Calculated properties

Compound	Symmetry	Case	Theory	Density of states within about 0.4 eV of the Fermi energy [states/eV per atom]
Ir3Rh3Sn2	R-3m	superlattice, 1/1 stacking	DFT-r2SCAN	0.986